DFT results

[LDA (VWN)] Y2Co2RhPb (C2/m): density of states within about 0.2 eV of the Fermi level = 1.051 states/eV per atom, spin polarisation near the Fermi level = -23.81 %, largest spin moment on one atom = 0.250 μB
[HISS+SOC] Sc2Cu3Zn (P-3m1, no. 164), at the lattice parameters of Sc2Ir3Zn: density of states within about 0.2 eV of the Fermi level = 0.483 states/eV per atom
[DFT (r2SCAN)] WPt5 (P-62m, no. 189): density of states within about 0.2 eV of the Fermi level = 1.035 states/eV per atom
[optB88-vdW] Sc2HfN (Immm, no. 71): density of states within about 0.2 eV of the Fermi level = 0.835 states/eV per atom, mean Fermi velocity = 2.708 10⁵ m/s
[DFT (r2SCAN)] Sn2GePb5 (R3m, no. 160): density of states within about 0.2 eV of the Fermi level = 0.232 states/eV per atom
[DFT (PBEsol)] InGa2Ge (Pmmm, no. 47) (remark: doubtful: the k-mesh, or the interpolation on it, may be too coarse): density of states within about 0.2 eV of the Fermi level = 0.430 states/eV per atom, mean Fermi velocity = 9.395 10⁵ m/s
[hybrid DFT (HSE06)] LaRuIrGa2 (I-4m2, no. 119): density of states within about 0.2 eV of the Fermi level = 0.248 states/eV per atom, shear modulus (Hill average) = 46.18 GPa, Young's modulus (Hill average) = 122.8 GPa, elastic constant C11 = 218.3 GPa, elastic constant C12 = 87.52 GPa, elastic constant C13 = 77.51 GPa
[rMS-RPBEl] MnCoTe (F-43m), +1.5% uniaxial strain along [111]: density of states within about 0.2 eV of the Fermi level = 0.429 states/eV per atom, mean Fermi velocity = 4.566 10⁵ m/s, spin polarisation near the Fermi level = 99.05 %, largest spin moment on one atom = 3.743 μB, energy relative to the unstrained cell = 1.310 meV/atom, uniaxial stress, positive in tension = 1.890 GPa
[LDA (VWN)] C54 TiGe2: density of states within about 0.2 eV of the Fermi level = 0.374 states/eV per atom
[hybrid DFT (HSE06)] MgRuGa (Pmmm, no. 47): density of states within about 0.2 eV of the Fermi level = 0.321 states/eV per atom, mean Fermi velocity = 7.070 10⁵ m/s, shear modulus (Hill average) = 56.43 GPa, Young's modulus (Hill average) = 144.5 GPa, Poisson's ratio (Hill average) = 0.281, longitudinal speed of sound in a polycrystal = 5.543 km/s
[BLYP] ordered LaZn0.5Cd0.5 (Pmm2, no. 25): density of states within about 0.2 eV of the Fermi level = 1.090 states/eV per atom, mean Fermi velocity = 2.742 10⁵ m/s
[DFT (PBEsol)] Mn (R-3m, no. 166), biaxial ε_∥ = +2%, (0001) plane: density of states within about 0.2 eV of the Fermi level = 1.472 states/eV per atom, mean Fermi velocity = 2.776 10⁵ m/s, energy relative to the unstrained cell = 15.16 meV/atom, mean in-plane stress, positive in tension = 11.27 GPa
[vdW-DF3-opt1] PtTe (R-3m, no. 166), uniaxial strain ∥ [1-100]: -1.2%: density of states within about 0.2 eV of the Fermi level = 0.471 states/eV per atom, mean Fermi velocity = 7.878 10⁵ m/s
[AM05] LaNi2PO (Cmcm): density of states within about 0.2 eV of the Fermi level = 0.469 states/eV per atom
[hybrid DFT (HSE06)] Sr2Ir3Ge (R-3m): density of states within about 0.2 eV of the Fermi level = 0.443 states/eV per atom
[vdW-DF3-opt2] ScCu5 (F-43m): density of states within about 0.2 eV of the Fermi level = 0.597 states/eV per atom
[DFT-LDA] TiZrPbSe6 (R3, no. 146): density of states within about 0.2 eV of the Fermi level = 0.715 states/eV per atom
[rev-vdW-DF2] Mg2CdNi3Zn2 (Immm), on the lattice of Mg2CdPd3Zn2: density of states within about 0.2 eV of the Fermi level = 0.411 states/eV per atom
[DFT (r2SCAN)] Ti3MoRu2 (P4/mmm, no. 123): density of states within about 0.2 eV of the Fermi level = 0.632 states/eV per atom
[hybrid DFT (HSE06)] Nb3Au2 (I4/mmm, no. 139), biaxial ε_∥ = -1.2%, (001) plane: density of states within about 0.2 eV of the Fermi level = 0.517 states/eV per atom, energy relative to the unstrained cell = 4.747 meV/atom, mean in-plane stress, positive in tension = -3.577 GPa
[DFT-LDA] TiB3 (C2/m): density of states within about 0.2 eV of the Fermi level = 0.206 states/eV per atom
[rev-vdW-DF2] GeAs2STe3 (R3m, no. 160), at the lattice parameters of GeSb2STe3: density of states within about 0.2 eV of the Fermi level = 0.041 states/eV per atom
[DFT (PBEsol)] W3MoAl2C2 (P3m1, no. 156), at the lattice parameters of Nb3MoAl2C2: density of states within about 0.2 eV of the Fermi level = 0.655 states/eV per atom
[vdW-DF2] SrMgZrPt2 (I-4m2, no. 119): density of states within about 0.2 eV of the Fermi level = 0.741 states/eV per atom, shear modulus (Hill average) = 22.38 GPa, Young's modulus (Hill average) = 60.33 GPa, elastic constant C11 = 91.99 GPa, elastic constant C12 = 53.73 GPa, elastic constant C13 = 51.72 GPa